Ge5Si3 [Pm], +2.4% biaxial strain in the (001) plane by MACE-MPA-0 (machine-learned potential) → volume 23.0 Å³ per atom
α-cristobalite-like CO2 by r2SCAN-L → calculated band gap 6.83 eV
Ag5 Sr1 [#216] by PBEsol+D3 → density of states within about 0.2 eV of the Fermi level 0.507 states/eV per atom
Cd6SeTe5 [P-4m2] by PBEsol → density 5.817 g/cm³, mean distance to the nearest neighbour 2.771 Å, lattice constant a 4.553 Å, lattice constant c 19.16 Å, mean distance from the Cd site to its 4 nearest neighbours 2.782 Å